Computed values

When the (001) surface of NdP [Fm-3m] (5.8 Å film) is calculated with LDA+U+SOC, the maximum local spin moment is 2.791 μB and the max. abs. orbital moment on a single atom is 3.931 μB.